When the reaction Si-C + H2S → Si-SH + H-C of one molecule with one Si-C bond in H-free a-SiO_xC_y with 9 at.% C (cell composition Si42C10O64) (at one 1.88 Å bond picked as typical, with the attacked Si bonded to 2 O and 2 C, and the leaving C to 4 Si at angles of 87°, 109° and 139° to the bond, before the molecule comes) is calculated with r²SCAN+rVV10 (remark: the glass is a bond-switching model), the net charge on the attacked Si by Bader partitioning is 3.02 e and the leaving C Bader charge is -2.75 e.

When the HF-assisted hydrolysis of the B–F bond of [BF3-F]⁻ in aqueous solution (dissociative alternative pathway (not the lowest found), 3 added explicit waters, etchant concentration 1 M) is calculated with r²SCAN-D4/SMD//B3LYP-D4 (remark: this method missed its lab check; rough, as a constrained structure stands in for a saddle), the largest free energy barrier at 25 °C measured from the reactants or any preceding minimum is 145.6 kJ mol⁻¹.

When a Ga atom (bonded to 4 O; 2.30 Å from the defect) at interstitial H (charge -1; as a hydroxyl; nearest metals Ga at 2.3 Å, Zn at 2.6 Å, Ga at 2.6 Å, In at 2.8 Å and In at 2.8 Å) in amorphous In-Ga-Zn-O (In:Ga:Zn = 2:1:3) is calculated with r²SCAN (remark: not checked against measurements; a learned potential made the glass; metals trap two of the electrons, and in HSE06 such forms are almost never as stable as charge +1; includes a lasting rearrangement of the glass; without the cell's charged background, about 0.2 eV higher per unit of positive charge; with the core hole its sign may differ), the initial-state ΔBE(Ga 1s) vs. the Ga mean in the defect-free film is -0.15 eV and the Ga 1s binding energy shift without final-state effects, relative to the same atom in the absence of the defect is 0.01 eV.

When an ordered monolayer of the silanetriol C12H28O3Si (O-H* + R-Si(OH)3 → O-Si(OH)2R* + H2O, R = dodecyl) on Si(111), with one OH on each top Si atom is calculated with BEEF-vdW on rev-vdW-DF2 geometries (remark: not checked against measurements; the silanes aren't cross-linked; a small difference, which magnifies errors), the incremental reaction energy per added molecule (3.13 → 3.91 nm⁻², negative if exothermic) is -0.4 eV.